Simulation summary

compound & space group & case & functional & remark & specific surface energy [J m-2] & experimental value \\
\hline
TiIrSi$_2$(100) slab & No. 31 & 3.9 Å film & PBE & - & 1.45 & - \\
AgCd & Pm-3m & (110) surface, 9.4 Å film & PBEsol & - & 0.86 & - \\
α-quartz SiO2 & P3121 & (0001) surface, 9.1 Å film & PBE & doubtful: it includes the strain energy of another functional's geometry & 2.29 & SiO2 (quartz, P3121): mean surface energy = 0.78 J/m² (powder) \\
C54 TiGe$_2$(001) slab & No. 70 & 4.4 Å film & MACE-MPA-0 (machine-learned potential) & - & 1.35 & - \\
Ni2GeSi & Pmm2 & (110) surface, 6.9 Å film & PW91 & doubtful: it includes the strain energy of another functional's geometry & 0.76 & - \\
BaCdSbF & P4/nmm & (100) surface, 4.6 Å film & PBE+D3(BJ) & doubtful: it includes the strain energy of another functional's geometry & 0.63 & - \\
TaVH(010) slab & No. 43 & 9.1 Å film & PBE & - & 1.88 & - \\
bcc Fe(001) slab & - & 9.8 Å film & WC & doubtful: it includes the strain energy of another functional's geometry & 3.01 & Fe (δ, Im-3m): mean surface energy = 1.91 J/m² (at melting point, in argon, zero creep) \\
LiCoAs(001) slab & No. 129 & 12.3 Å film & MACE-MPA-0 (machine-learned potential) & - & 0.39 & - \\
ordered GaP$_{0.6}$As$_{0.4}$(11$\bar{2}$0) slab & No. 160 & 7.8 Å film & MACE-MPA-0 (machine-learned potential) & - & 0.64 & - \\
TiGeO$_4$(100) slab & No. 31 & 5.8 Å film & PBEsol & - & 1.28 & - \\
ordered PbS$_{0.5}$Se$_{0.5}$(11$\bar{2}$0) slab & No. 160 & 4.2 Å film & PET-MAD-S 1.6 (machine-learned potential) & - & 0.22 & - \\
GeSiO4 & P21/c & (010) surface, 8.7 Å film & PBEsol & doubtful: it includes the strain energy of another functional's geometry & 1.13 & - \\
Co$_2$PtSi$_6$(10$\bar{1}$0) slab & No. 164 & 9.9 Å film & PET-OMat-S (machine-learned potential) & - & 1.51 & - \\
ScAlO$_3$(11$\bar{2}$0) slab & No. 161 & 7.7 Å film & rigid-ion Morse (force field) & - & 2.14 & - \\
NaMo$_3$Se$_3$(0001) slab & No. 176 & 11.2 Å film & r2SCAN & doubtful: it includes the strain energy of another functional's geometry & 1.01 & - \\
PtGeO3 & Cc & (010) surface, 5.9 Å film & PBEsol & - & 1.33 & - \\
beta-AlGaO$_3$(100) slab & - & 5.9 Å film & PBE & doubtful: it includes the strain energy of another functional's geometry & 0.38 & - \\
Ga$_2$CO(11$\bar{2}$0) slab & No. 160 & 9.9 Å film & r2SCAN & - & 1.21 & - \\
alpha-RbAlF$_4$(100) slab & No. 127 & 5.2 Å film & PBE & - & 0.33 & - \\
orthorhombic NiGe(100) slab & - & 8.1 Å film & PBEsol & doubtful: it includes the strain energy of another functional's geometry & 2.05 & - \\
Mg$_2$ZnO$_3$(010) slab & No. 12 & 9.1 Å film & rigid-ion Morse (force field) & - & 1.99 & - \\
KLaTi$_2$O$_6$(100) slab & No. 121 & 5.5 Å film & PBE & doubtful: it includes the strain energy of another functional's geometry & 0.68 & - \\
TiW4 & C2/m & (100) surface, 19.4 Å film & PET-OMat-S (machine-learned potential) & - & 3.35 & - \\
wurtzite AlN(11$\bar{2}$0) slab & - & 7.8 Å film & PBE & - & 2.22 & - \\
MoNi(110) slab & No. 123 & 7.4 Å film & SevenNet-l3i5 (machine-learned potential) & - & 2.12 & - \\
ZnTe(10$\bar{1}$0) slab & No. 186 & 12.4 Å film & SevenNet-l3i5+D3(BJ) (machine-learned potential) & - & 0.65 & ZnTe (F-43m): surface energy = 0.56 J/m² ((110) face, fracture energy, fracture experiments) \\
Hf$_4$C$_3$N(11$\bar{2}$0) slab & No. 166 & 4.9 Å film & PBEsol & - & 3.89 & - \\
L12 ScIn3 & Pm-3m & (111) surface, 5.1 Å film & PBE & doubtful: it includes the strain energy of another functional's geometry & 0.65 & - \\
ordered Hf$_{0.5}$Ti$_{0.5}$O$_2$(010) slab & No. 18 & 10.1 Å film & MACE-MPA-0+D3(BJ) (machine-learned potential) & - & 1.38 & - \\
Li$_2$CrO$_3$(010) slab & No. 9 & 4.2 Å film & PBE & - & 0.90 & - \\
ordered Ga$_{0.8}$Al$_{0.2}$Sb(100) slab & No. 44 & 4.4 Å film & PBE & - & 0.39 & - \\